Calculated properties

r²SCAN+rVV10 run on (100)-oriented Si0.5Ge0.5 with a 2×1 surface whose dimer atoms each carry one H, etch step (*Si)2(*SiH)Ge(OH) + H2O(g) → (*Si)2Ge(OH)2 + *SiH2 (H2O breaking the Ge-Si dimer bond), at the Ge atom initially bonded to one O (1.81 Å) and three Si (2.40, 2.42, 2.46 Å), 2.46 Å bond cleaved, 1.22 nm² surface cell (remark: one random arrangement of the alloy) finished: Ge-O distance at the transition state (a bond that the reaction forms) = 2.12 Å, Si-H distance at the transition state (a bond that the reaction forms) = 2.29 Å, scissile O–H bond length in the transition structure = 1.00 Å, scissile Ge–Si bond length in the transition structure = 3.22 Å